Simulation summary

When V_Te in Ag2Ga2SeTe3 (space group C2) (2a (0, 0.71, 0)) is calculated with r2SCAN+rVV10 with HSE06 band edges (remark: further charges may be stable), the charge-state transition level (2+/0) referenced to the VBM is 0.27 eV, the charge-state transition level (2+/0) under the CBM is 0.99 eV, the charge-state transition level (0/2-) referenced to the VBM is 0.72 eV and the charge-state transition level (0/2-) under the CBM is 0.54 eV.
When a (10-1) slab of wollastonite (calcium metasilicate) (space group P-1) (top layer O (out of Ca2O), then 2 Ca (out of Ca2O) and O) is calculated with DFT (r2SCAN), the out-of-plane displacement of outer oxygen atoms (positive away from the slab centre) is -0.12 Å.
When a (01-1) slab of IrO9P3 (space group P-1) (top layer O, then P, from the bulk band edges) is calculated with DFT (r2SCAN), the electron affinity χ is 4.82 eV.
We ran r2SCAN with HSE06 band edges on C_N in α-germanium nitride (2a (0, 0, 0.3)) and found that its number of singly occupied orbitals in the +1 charge state is 0.00, its number of singly occupied orbitals in the 0 charge state is 1 and its number of singly occupied orbitals in the -1 charge state is 0.00.